Compound  Symmetry  System  Functional  Formation energy [eV]
Cd4ZnS5  I-4  neutral Cd vacancy, Cd-rich  r2SCAN+rVV10  4.26
AgO3Sr2  Immm, orthorhombic  neutral V(Sr) defect, Sr-rich growth conditions  DFT-r2SCAN  5.86
Pd3S4Sm  Pm-3n, cubic  neutral V(S) defect, S-rich growth conditions  DFT-r2SCAN  2.41
AlBe2CuTe4  I-42m, tetragonal  neutral V(Cu) defect, Cu-rich growth conditions  r2SCAN+rVV10  0.48